{"compound": "Cu2 S3 Si1", "system": "thin (010)-oriented layer, ~11 Å thick, indexed on the ordered crystal's axes, outermost S replaced by Te", "method": "HSEsol", "calculated band gap [eV]": 0.00}
{"compound": "F2 H1 Na3", "space_group": "#164", "method": "DFT-HSE06", "calculated band gap [eV]": 4.73}
{"compound": "YS2", "space_group": "C2/m", "system": "(010) surface, 4.3 Å film", "method": "HISS+SOC", "calculated band gap [eV]": 3.48}
{"compound": "Mo1 Nb1 S3 Se1", "space_group": "#6", "system": "two-dimensional (2D) nanosheet, number of layers: 4", "method": "HSE06+D3(BJ)", "calculated band gap [eV]": 0.00}
{"compound": "Br2 Cl4 Cs2 Te1", "space_group": "#139", "method": "GW (G0W0 from PBEsol)", "calculated band gap [eV]": 3.91}
{"compound": "Hf2O", "space_group": "Pnnm", "system": "(010) surface, 8.5 Å film", "method": "N12-SX", "calculated band gap [eV]": 0.00}
{"compound": "Cd1 O3 Zn2(010)", "space_group": "#9", "system": "film thickness 10.1 Å", "method": "DFT-HSE06", "calculated band gap [eV]": 2.11}
{"compound": "Au4 Fe1", "space_group": "#139", "method": "DFT-HSE06", "calculated band gap [eV]": 0.00}